Calculated properties

Crystal & Symmetry & System & measured & Method & Remark & Result \\
\hline
Sc2ZrPd3 & P4/mmm & (110) surface plane, d_slab = 9.1 Å & - & optB88-vdW & - & DOS near EF (about ±0.2 eV) 0.892 states/eV per atom \\
TaW2B4 & Immm & - & - & SCAN+rVV10 & - & calculated electronic band gap 0.00 eV \\
CrPt6Sb & P4/mmm & neutral antisite Cr on the Sb sublattice, simulation box of 32 atoms & - & HISS & - & DOS near EF (about ±0.4 eV) 0.318 states/eV per atom; spin polarization near the Fermi level -4.71 %; net spin magnetisation per cell 24.02 μ_B; maximum site-projected spin moment 3.449 μ_B \\
Pt5Al & Cmmm & Ni substituting for Pt (site 1 of 3), 1 in 30 & - & r2SCAN & - & unit cell dimension a 3.897 Å; unit-cell edge length b 11.66 Å; lattice parameter c 3.913 Å; mean distance between the dopant and its 12 nearest neighbours 2.687 Å; change in cell volume per atom -0.785 % \\
Ga4Al2AsSb5 & P1 & neutral vacancy on the Sb sublattice (site 5 of 5), 36 atoms per supercell, pure elements as reference & - & HSE06 & doubtful: it includes the strain energy of another functional's geometry & defect formation enthalpy ΔHf 3.40 eV \\
Ta4Cr & I4/m & (100) surface plane, d_slab = 7.2 Å & - & PBEsol & - & work function φ 4.04 eV \\
rutile VO2 & P42/mnm & (110) surface, 12.8 Å film & VO2 (P21/c): work function 4.81 eV & r2SCAN & - & work function φ 5.74 eV \\
CuAlSTe & Cc & - & - & HSE06 & - & compression modulus 68 GPa \\
Ti2SiMoC4 & P3m1 & neutral Ti-on-Mo antisite (site 2 of 2), 48-atom cell & - & r2SCAN & - & mean radial shift ⟨Δr⟩ of the defect's first neighbours (negative if inward) 0.023 Å; maximum change in position of a host atom 0.043 Å \\
Ru3P2 & P-3m1 & - & - & HSEsol & - & DOS near EF (about ±0.4 eV) 0.357 states/eV per atom \\
Sn5Te6 & C2/m & (110) surface plane, d_slab = 18.6 Å & - & r2SCAN & - & calculated electronic band gap 0.00 eV \\
Ti4PtZn & - & (101) slab, thickness of about 9 Å, with substitution of the outermost Ti by Hf & - & HSE03 & - & work function φ 3.10 eV \\
K3ScTa2O9 & P-3m1 & substitutional Zr impurity at the Ta site, 1 out of 6 & - & vdW-DF3-opt2 & doubtful: it includes the strain energy of another functional's geometry & substitution energy E_sub 1.70 eV \\
HfTi2Cu4Si4 & Imm2 & - & - & SOGGA11 & doubtful: it includes the strain energy of another functional's geometry & energy of mixing ΔE_mix (reference states: Hf3Cu4Si4 and Ti3Cu4Si4, both in space group Immm) 8.077 meV per atom \\
Sc12ZnIn3 & P4/mmm & Sn substituting for In (site 2 of 2), 1 in 6 & - & HSE06 & - & DOS near EF (about ±0.4 eV) 1.166 states/eV per atom \\
MgAu5Bi & P4/mmm & substitutional Li impurity at the Au site (12-fold site), 1 out of 20 & - & HISS & - & DOS near EF (about ±0.4 eV) 0.289 states/eV per atom \\
CaMnF6 & P312 & substitutional Sr impurity at the Ca site, 1 out of 6 & - & vdW-DF & doubtful: it includes the strain energy of another functional's geometry & substitution energy E_sub -0.19 eV \\
Ga4Al2P3As3 & Pm & Sn substituting for P (site 1 of 3), 1 in 6 & - & PBEsol & - & substitution energy E_sub 2.17 eV \\
HfZrAg & P4/nmm & (100) surface plane, d_slab = 7.7 Å & - & HSE12 & doubtful: it includes the strain energy of another functional's geometry & specific surface energy 1.71 J m-2 \\
SrCu3Ge2 & C2/m & (110) surface plane, d_slab = 11.6 Å & - & PBEsol & - & work function φ 3.48 eV \\
CsNa5Bi2 & P3m1 & - & - & PBEsol & - & GH 7.10 GPa; Hill-averaged Young's modulus 17.94 GPa; elastic stiffness constant C11 31.64 GPa; elastic stiffness constant C12 11.91 GPa; elastic stiffness constant C13 4.92 GPa; elastic stiffness constant C33 15.95 GPa \\
Ni3CuAl2 & P4/mmm & (110) surface, 8.2 Å film & - & WC & doubtful: it includes the strain energy of another functional's geometry & specific surface energy 1.79 J m-2 \\
CaZnGa3 & I4mm & - & - & PBEsol & - & DOS near EF (about ±0.2 eV) 0.217 states/eV per atom; GH 34.03 GPa; Hill-averaged Young's modulus 86.57 GPa; elastic stiffness constant C11 93.17 GPa; elastic stiffness constant C12 46.49 GPa; elastic stiffness constant C13 39.77 GPa \\
Mg3TiCo4 & P4/mmm & - & - & PBEsol+DMFT & - & calculated electronic band gap 0.00 eV \\